{"formula": "orthorhombic Zr2(CN2)N2", "sg": "Immm", "case": "(010) facet", "xc": "r²SCAN", "surface energy [J/m2]": 0.8}
{"formula": "tetragonal TiMoCo2Ge2", "sg": "P-42c", "case": "(113) facet, non-spin-polarized", "xc": "r2SCAN+rVV10", "remark": "may be polar", "surface energy [J/m2]": 2.9}
{"formula": "MgTe", "sg": "F-43m", "case": "(110) surface", "xc": "r²SCAN", "surface energy [J/m2]": 0.4}
{"formula": "tetragonal MoMnC", "sg": "P4/mmm", "case": "(001) facet", "xc": "r²SCAN", "surface energy [J/m2]": 1.7}
{"formula": "tetragonal Zr8CoPd6Au2Pb8", "sg": "P-42m", "case": "(101) facet", "xc": "GGA-PBEsol", "surface energy [J/m2]": 1.4}
{"formula": "rhombohedral LiBiSe2", "sg": "R-3m", "case": "(10-11) facet", "xc": "r2SCAN+rVV10", "surface energy [J/m2]": 0.5}
{"formula": "monoclinic Y3ThFe6Rh2Ge8", "sg": "Cm", "case": "(010) facet", "xc": "r²SCAN", "surface energy [J/m2]": 1.5}
{"formula": "orthorhombic IrGe", "sg": "Pnma", "case": "(001) facet", "xc": "r²SCAN", "surface energy [J/m2]": 1.6}